Computed values

Cu3 Fe1 S4 (space group P3m1)
functional: PBE
formation enthalpy: -0.2 eV atom⁻¹